Simulation summary

Stillinger-Weber (force field) gives Cd3ZnSe4 (space group P-43m) a volume per atom of 26.4 Å^3/atom.